| Formula | Symmetry | System | Theory | Remark | Result |
|---|---|---|---|---|---|
| B-Ta₂O₅ | - | Cr interstitial | G₀W₀@r²SCAN + r²SCAN relaxation energies | a lower state may be missing; less sure for a partly filled d or f shell; an unsure finite-size correction; the carriers may be the host's own; a charge may not be stable; the host's gap is unsure; not converged with the cell's size; not checked against measurements | transition level above valence band (+6/+5) 0.45 eV |
| a vacancy of As in free-standing monolayer arsenene (buckled honeycomb) | - | - | dielectric-dependent range-separated hybrid r²SCAN | - | most stable charge with Fermi level in mid gap 0.00 e; highest stable charge 1 e; lowest stable charge -1 e |
| gas-phase reaction Mo(PhEt)2 → Mo(PhEt) + PhEt | - | PhEt: ethylbenzene | a collision-limit estimate on PBE0-D3(BJ) | not checked against measurements | log10 of an upper bound on the high-pressure rate constant in s⁻¹ (200 °C) -17.9; log10 of an upper bound on the high-pressure rate constant in s⁻¹ (300 °C) -11.1; log10 of an upper bound on the high-pressure rate constant in s⁻¹ (400 °C) -6.4 |
| 3-atom nickel cluster on the (111) surface of silicon, each top Si atom capped by one H | - | lowest form found, including any reaction with the surface | r²SCAN+rVV10 | this method missed its lab check; an atom lies within the surface; includes the cost of raising sunken adatoms to the surface; it reacts with the surface, and a lower structure may well be missing | binding energy per atom against isolated adatoms (positive if bound) -0.01 eV |
| nitrogen vacancy near the interface of silicon (001) with Si₃N₄ | - | 2.4 Å into the amorphous Si3N4 from interface 1, at a site bonded to 3 Si | HSE06 hybrid DFT | one site in one model; a metastable level; this method missed its lab check; includes rebonding | mass-weighted displacement ΔQ between the charge states (0/-1) 7.9 amu^½ Å |
| pristine Cu(111) against a methylated amorphous SiO₂ model of SiOCH bearing 2.8 Si-CH₃ and 1.4 OH groups per nm² | - | initial uptake of bis(ethylcyclopentadienyl)ruthenium after the inhibitor benzotriazole (100 Pa; a full layer wherever it stays), precursor at 10 Pa | transition-state theory on r²SCAN+rVV10 (no better than guessing on published processes) | this method missed its lab check on sticking probabilities; first steps on ideal surfaces, not a film's selectivity; one patch of a glass that a learned potential made; the limits are for a further step that takes 1 s or no time; the slab may have a lower form; this approach missed its lab check on selectivity; uptake on Cu(111) is rough; uptake on SiOCH may be too high | lower limit of log10 of the uptake rate on Cu(111) over that on SiOCH (150 °C) -32.5; upper limit of log10 of the uptake rate on Cu(111) over that on SiOCH (150 °C) -28.6 |
| layered hexagonal GaN (layers constrained to be planar) doped with 18.8% Be on the cation sublattice and charge-compensated by 6.25% vacancies on the N sublattice | - | stress-free, one quasi-random Ga39Be9N45 cell | DFT-LDA | not checked against measurements | lattice constant a 3.252 Å; lattice constant c 4.501 Å |
| OH-terminated amorphous SiO₂ (4.1 OH nm⁻²) | - | MoO2Cl2 adsorbed on a full inhibitor layer of CF3COOH (bound by CF3COOH + OH* → C2O2F3* + H2O; 3.4 per nm²), 1.45 nm² cell | r²SCAN+rVV10 | one patch of a glass that a learned potential made; the slab has a lower form | shortest distance from the molecule's Mo to an inhibitor's O 2.70 Å; height of the precursor's Mo above the undisturbed layer's top heavy atom -0.1 Å; net Bader charge of the adsorbed molecule 0.01 e |
| SnO2 (P42/mnm) with W on 3.12% of the Sn sites (8.6×10²⁰ cm⁻³) | - | periodic array of neutral dopants, at the undoped r2SCAN lattice, no spin-orbit coupling | TASK on r²SCAN geometries | not checked against measurements; dopant states pin the Fermi level, so the carrier count is an estimate | shift of the valence band edge on doping (aligned at the host's cores) -0.031 eV; spectral weight kept by the valence band edge 99 %; share of the valence band edge on W 0.0 %; spin splitting of the valence band edge (minority minus majority) -0.004 eV; shift of the conduction band edge on doping (aligned at the host's cores) 0.046 eV; spectral weight kept by the conduction band edge 97 % |
| pair of neutral B and Ag atoms in vacuum | - | lowest electronic state found, relative to the separate atoms | scalar-relativistic ωB97M-V | not checked against measurements | interaction energy (1.5 Å apart) 1.545 eV; interaction energy (1.6 Å apart) 0.142 eV; interaction energy (1.8 Å apart) -1.301 eV |
| gas-phase reaction Ta(NtBu)H(NMe2)2 → Ta(NtBu)(NMe2) + HNMe2 | - | - | PBE0-D3(BJ) | not checked against measurements; the saddle lies below the separated products | activation enthalpy at 298 K (one step) 239.7 kJ/mol; activation entropy at 298 K and 1 bar (one step) -3 J/(mol K) |
| anion dissociation (SbO₂Br⁻ → SbOBr⁻ + O, gas phase) | - | - | ωB97M-V//ωB97X-D3(BJ) | not checked against measurements | dissociation energy at 0 K 3.54 eV |
| initially bare amorphous InGaZnO4, after adsorbing 1.7 HCl per nm² | - | 1.16 nm² cell | r²SCAN+rVV10 | a rebuilt layer, which a real surface needn't reach; from a provisional projection; one patch of a glass that a learned potential made | mean Cl-Ga ICOHP (added Cl bonded to 1 Ga) -7.19 eV; mean Cl-Ga bond order ICOBI (added Cl bonded to 1 Ga) 0.90 |
| reaction between surface-bound Al(CH₃) and H that leaves Al and CH₄ adsorbed on the (0001) plane of cobalt | - | - | harmonic transition-state theory on rev-vdW-DF2 | this method missed its lab check on barriers | log10 of the forward rate constant in s⁻¹ (200 °C, per site at unit coverages) -7.8; log10 of the forward rate constant in s⁻¹ (300 °C, per site at unit coverages) -4.3; log10 of the forward rate constant in s⁻¹ (400 °C, per site at unit coverages) -1.7; log10 of the backward rate constant in s⁻¹ (300 °C, per site at unit coverages) 1.1 |
| Ce-substituted Hf₀.₅Zr₀.₅O₂ (monoclinic, P21/c) with a Ce cation fraction of 9.38% | - | stress-free, one quasi-random Zr15Hf14Ce3O64 cell | r²SCAN+rVV10 | - | effective coordination number of Ce 6.7; mean bond length of Ce 2.251 Å; effective coordination number of Hf 6.7; mean bond length of Hf 2.132 Å; effective coordination number of Zr 6.7; mean bond length of Zr 2.145 Å |
| CH₄ on Pt(111) | - | - | detailed balance with unit sticking on r²SCAN+rVV10//rev-vdW-DF2 | the same calculation in rev-vdW-DF2 missed its lab check on binding energies | log10 of the desorption rate constant in s⁻¹ (200 °C) 10.8; log10 of the desorption rate constant in s⁻¹ (300 °C) 11.0; log10 of the desorption rate constant in s⁻¹ (400 °C) 11.1 |
| reaction Al(CH3)2* + CuI* → Al(CH3)2I* + Cu* on Cu(111) | - | - | RPBE//rev-vdW-DF2 | this method puts whole depositions too far uphill | reaction energy (each species adsorbed separately) 0.00 eV |
| gas-phase reaction SiH2Cl2 → SiHCl2 + H | - | - | a collision-limit estimate on PBE0-D3(BJ) | not checked against measurements | log10 of an upper bound on the high-pressure rate constant in s⁻¹ (200 °C) -22.9; log10 of an upper bound on the high-pressure rate constant in s⁻¹ (300 °C) -15.9; log10 of an upper bound on the high-pressure rate constant in s⁻¹ (400 °C) -11.0 |
| pseudomorphic Ir film on V(100) | - | - | RPBE | the same calculation in r2SCAN+rVV10 missed its lab check on wetting; the slab's magnetism may be an artefact | energy per atom to add monolayer 1 from the unstrained bulk metal (negative if it wets) -1.11 eV; energy per atom to add monolayer 2 from the unstrained bulk metal 1.17 eV; energy per atom to add monolayer 3 from the unstrained bulk metal 0.07 eV; change in surface energy from the first monolayer, against the bulk metal -1.95 J/m²; binding energy per atom of the first monolayer against free atoms (positive if bound) 7.64 eV; energy per atom to bury the first monolayer under the substrate's top layer 0.12 eV |
| alpha-Al2O3 | R-3c | Si on Al's site next to a vacancy of O, charge 0, spin 1/2, about C1 symmetry, nucleus: O with 1 Si at 1.81 Å and 3 Al at 1.88 to 1.98 Å, 1.81 Å from the atom with the most spin | r²SCAN on HSE06 geometries | this charge is never the stable one; in a test radical the isotropic part was over 25% off the all-electron value | isotropic ¹⁷O hyperfine coupling a -55.7 MHz; axial ¹⁷O hyperfine coupling b (A∥ = a + 2b) -5.53 MHz |
| P in place of Si at the MoSi₂(110) (tetragonal) / TiN(111) (Ti-terminated) coincidence interface | - | one solute atom per 0.71 nm², matched at 4:9 surface cells, rotated by 0.1°, TiN strained by 0.9% and 0.6% | RPBE | the same calculation in r2SCAN missed its lab check; an idealized interface, with no sites tried inside the TiN; the conductor would break within itself first | Rice-Wang change in the work of separation per solute atom (negative if embrittling) (solute on the MoSi2 fracture surface) 0.14 eV |
| gas-phase dissociative electron attachment e⁻ + SiMe3(CF3) → SiMe3⁻ + CF3 | - | - | PBE0-D3(BJ)//ωB97X-D3(BJ) | not checked against measurements | thermochemical threshold energy at 0 K 3.05 eV |
| amorphous Ga-Zn-O with Ga:Zn = 1:2 | - | Zn atom (neighbours O at 1.95, 2.10 and 2.16 Å; nearest metal Ga at 2.85 Å; 3.02 Å from the defect) with the most spin in its sphere at an O vacancy holding one H (charge 0; as H on metal; the missing O was bonded to 1 Ga and 3 Zn; nearest metals Ga at 1.8 Å, Zn at 2.1 Å, Zn at 2.2 Å, Zn at 3.0 Å and Ga at 3.3 Å) | r2SCAN meta-GGA | not checked against measurements; a learned potential made the glass; the isotropic part lacks core polarization; this form is never the stable one in HSE06 | isotropic ⁶⁷Zn hyperfine coupling 686 MHz; principal ⁶⁷Zn hyperfine value (smallest in size) 674 MHz; principal ⁶⁷Zn hyperfine value (middle in size) 675 MHz; principal ⁶⁷Zn hyperfine value (largest in size) 707 MHz |
| Al1 Ti1 | P4/mmm | Hᵢ migration, no tunneling, in the fastest direction, within the (001) plane, under 1 bar of H2, as if the solution stayed dilute and no compound formed | r²SCAN + harmonic transition-state theory | not checked against measurements; run without spin, though r2SCAN would give the crystal moments; beyond the dilute limit, so only a formal value | log10 of the permeability in atoms/(m s) (100 °C) 13.0 |